Computed values

formula & symmetry & theory & result & experiment \\
\hline
hexagonal Ca₅Si₃ & P6₃/mcm, no. 193 & r²SCAN & density 2.13 g/cm³; energy above competing phases 124 meV/atom; cohesive energy 3.49 eV/atom; states at Fermi level 0.59 per eV per atom & Ca5Si3 (Cr5B3 type, I4/mcm): density = 2.22 g/cm³ (single crystal, X-ray density) \\
monoclinic Au₄IrPd₁₁Sb₄Sn₁₂ & Cm, no. 8 & r²SCAN & density 10.14 g/cm³; energy above competing phases 35 meV/atom; cohesive energy 3.98 eV/atom; states at Fermi level 0.40 per eV per atom & - \\
orthorhombic Ba₃NP & Pnma, no. 62 & r²SCAN & density 5.18 g/cm³; energy above competing phases 20 meV/atom; cohesive energy 3.78 eV/atom & - \\
tetragonal CoGa₆Sr & P4/mmm, no. 123 & r²SCAN & density 6.43 g/cm³; energy above competing phases 60 meV/atom; cohesive energy 3.26 eV/atom; states at Fermi level 0.39 per eV per atom & - \\